First-principles data

compound; space group; functional; remark; energy of mixing from ZrNbSn2Te8 and ZrNbSn2Se8 in the Pm structure [meV/atom]
ZrNbSn2Te7Se; Pm, No. 6; MACE-MPA-0 (machine-learned potential); doubtful: it includes the strain energy of another functional's geometry; -8.063